At the PBEsol level, ordered Sn₀.₂₅Ge₀.₃₇₅Si₀.₃₇₅ (Cm, No. 8) shows a polycrystalline longitudinal sound velocity of 5.179 km/s, a speed of sound (shear waves, polycrystal) of 3.040 km/s and a Debye characteristic temperature from elastic data of 346.4 K. At the SevenNet-l3i5 (machine-learned potential) level, ScPtCo₄ (F-43m, No. 216) shows a polycrystalline longitudinal sound velocity of 5.037 km/s, a speed of sound (shear waves, polycrystal) of 2.490 km/s and a Debye characteristic temperature from elastic data of 351.0 K. At the HSE06 level, ordered V₅In₀.₅Ga₀.₅ (C2/m, No. 12) shows a polycrystalline longitudinal sound velocity of 6.479 km/s, a speed of sound (shear waves, polycrystal) of 3.434 km/s and a Debye characteristic temperature from elastic data of 476.3 K. At the PBEsol level, La₂Ti₄PdRh₃ (Amm2, No. 38) (remark: doubtful: it relaxed to a cell whose proportions differ from the given one's by over 8%) shows a polycrystalline longitudinal sound velocity of 4.667 km/s, a speed of sound (shear waves, polycrystal) of 2.087 km/s and a Debye characteristic temperature from elastic data of 260.3 K. According to PBEsol, Al₆P₅As (Pmm2, No. 25) has a polycrystalline longitudinal sound velocity of 7.438 km/s, a speed of sound (shear waves, polycrystal) of 4.144 km/s and a Debye characteristic temperature from elastic data of 499.2 K. According to PBEsol, SrCdIn (C2/m, No. 12) has a polycrystalline longitudinal sound velocity of 3.465 km/s, a speed of sound (shear waves, polycrystal) of 2.023 km/s and a Debye characteristic temperature from elastic data of 219.6 K. At the PBEsol level, ordered K₀.₅Rb₀.₅AlO₂ (I-4, No. 82) shows a polycrystalline longitudinal sound velocity of 5.763 km/s, a speed of sound (shear waves, polycrystal) of 2.989 km/s and a Debye characteristic temperature from elastic data of 404.9 K. At the PBEsol level, SrAlGaTe4 (I222) shows a polycrystalline longitudinal sound velocity of 3.152 km/s, a speed of sound (shear waves, polycrystal) of 1.836 km/s and a Debye characteristic temperature from elastic data of 191.5 K. According to r2SCAN, BiSbSiO₅ (Cm, No. 8) has a polycrystalline longitudinal sound velocity of 4.387 km/s, a speed of sound (shear waves, polycrystal) of 2.404 km/s and a Debye characteristic temperature from elastic data of 332.8 K. At the PBEsol level, Lu3ScS3O4 (Amm2) shows a polycrystalline longitudinal sound velocity of 5.044 km/s, a speed of sound (shear waves, polycrystal) of 2.768 km/s and a Debye characteristic temperature from elastic data of 372.0 K. According to MACE-MPA-0+D3(BJ) (machine-learned potential), In₅GaAs₂P₂Sb₂ (C2, No. 5) has a polycrystalline longitudinal sound velocity of 4.038 km/s, a speed of sound (shear waves, polycrystal) of 2.022 km/s and a Debye characteristic temperature from elastic data of 221.0 K. At the PET-OMAD-S (machine-learned potential) level, Ca₂AuBi (Fm-3m, No. 225) shows a polycrystalline longitudinal sound velocity of 3.188 km/s, a speed of sound (shear waves, polycrystal) of 1.778 km/s and a Debye characteristic temperature from elastic data of 198.5 K. At the PBEsol level, Cu3Au-type Pd₃Sn shows a polycrystalline longitudinal sound velocity of 4.819 km/s, a speed of sound (shear waves, polycrystal) of 2.409 km/s and a Debye characteristic temperature from elastic data of 321.3 K. At the PET-OMAD-S (machine-learned potential) level, Ti₂MoPt (Fm-3m, No. 225) shows a polycrystalline longitudinal sound velocity of 5.305 km/s, a speed of sound (shear waves, polycrystal) of 2.811 km/s and a Debye characteristic temperature from elastic data of 379.0 K. According to PBEsol, CsBeAs (P-6m2, No. 187) has a polycrystalline longitudinal sound velocity of 4.045 km/s, a speed of sound (shear waves, polycrystal) of 2.442 km/s and a Debye characteristic temperature from elastic data of 273.3 K. At the PBEsol level, ordered Cs₀.₇₅Rb₀.₂₅Sr₀.₅Ca₀.₅As (Fmm2, No. 42) shows a polycrystalline longitudinal sound velocity of 2.935 km/s, a speed of sound (shear waves, polycrystal) of 1.569 km/s and a Debye characteristic temperature from elastic data of 156.0 K. According to PET-OMAD-S (machine-learned potential), NaSrAs (F-43m, No. 216) has a polycrystalline longitudinal sound velocity of 3.894 km/s, a speed of sound (shear waves, polycrystal) of 2.182 km/s and a Debye characteristic temperature from elastic data of 231.6 K. According to PBEsol, ordered BaMg₀.₅Cd₀.₅Ga₃ (C222, No. 21) has a polycrystalline longitudinal sound velocity of 3.914 km/s, a speed of sound (shear waves, polycrystal) of 2.298 km/s and a Debye characteristic temperature from elastic data of 266.9 K. At the PBEsol level, Y3ScAl4Ge4 (Cm) shows a polycrystalline longitudinal sound velocity of 5.689 km/s, a speed of sound (shear waves, polycrystal) of 3.335 km/s and a Debye characteristic temperature from elastic data of 410.5 K. According to PBEsol, Ni2PtB3 (C2/m) has a polycrystalline longitudinal sound velocity of 5.404 km/s, a speed of sound (shear waves, polycrystal) of 2.418 km/s and a Debye characteristic temperature from elastic data of 383.1 K. At the PBEsol level, Ba2Sr2Li3AgAs4 (Imm2) shows a polycrystalline longitudinal sound velocity of 4.211 km/s, a speed of sound (shear waves, polycrystal) of 2.567 km/s and a Debye characteristic temperature from elastic data of 289.3 K. At the MACE-MPA-0 (machine-learned potential) level, Sr₂HfAlO₆ (Fm-3m, No. 225) shows a polycrystalline longitudinal sound velocity of 6.213 km/s, a speed of sound (shear waves, polycrystal) of 3.332 km/s and a Debye characteristic temperature from elastic data of 475.5 K. According to PBEsol, ordered Ba₀.₇₅Sr₀.₂₅S₀.₂₅Se₀.₇₅ (Pmmm, No. 47) has a polycrystalline longitudinal sound velocity of 3.958 km/s, a speed of sound (shear waves, polycrystal) of 2.262 km/s and a Debye characteristic temperature from elastic data of 233.4 K. According to HSE12s, B₅PAs₂Sb₂ (Imm2, No. 44) has a polycrystalline longitudinal sound velocity of 7.484 km/s, a speed of sound (shear waves, polycrystal) of 4.814 km/s and a Debye characteristic temperature from elastic data of 642.1 K.